ωB97X-D3(BJ) run on complex of YCl2 with SiCl4 produced in the gas-phase abstraction reaction between YCl3 and SiCl3, spin doublet finished: Y–Cl distance (bond broken in the reaction) = 5.17 Å, Mayer bond order (MBO) of the Y–Cl bond cleaved during the reaction = 0.00, Si–Cl distance (bond formed in the reaction) = 2.06 Å, Mayer bond order for the silicon–chlorine bond established in the course of the reaction = 1.24